Q: What does LC-ωPBE give for magnesium acetylide (P4$_{2}$/mnm, tetragonal)?
A: The theoretical direct band gap is 9.108 eV.

Q: What does HSE06 give for ScSeF (P6$_{3}$/mmc, hexagonal)?
A: The theoretical direct band gap is 1.999 eV.

Q: What does HSEsol give for HfZrSi$_{2}$O$_{8}$ (I-4, tetragonal) (-2.4% biaxial strain in the (001) plane)?
A: The theoretical direct band gap is 6.448 eV.

Q: What does optB88-vdW give for Ba2SrH3O3Br3 (R3)?
A: The theoretical direct band gap is 4.102 eV.

Task: estimate the M05-2X result for CsMg$_{2}$Cd$_{2}$As$_{3}$ (P4mm, tetragonal).
Answer: theoretical direct band gap 3.826 eV

Task: estimate the HSE06 result for Sn$_{3}$ZrSe$_{8}$ (P-3m1, trigonal).
Answer: theoretical direct band gap 1.568 eV and hole effective mass (harmonic mean over directions) 0.309 m₀

Task: estimate the HSE06 result for Al$_{4}$P$_{2}$AsSb (Pmm2, orthorhombic) (at 2 GPa).
Answer: theoretical direct band gap 1.277 eV

Q: What does evGW0@r²SCAN give for CaMg$_{2}$Al$_{2}$N$_{4}$ (Cm, monoclinic)?
A: The theoretical direct band gap is 3.820 eV.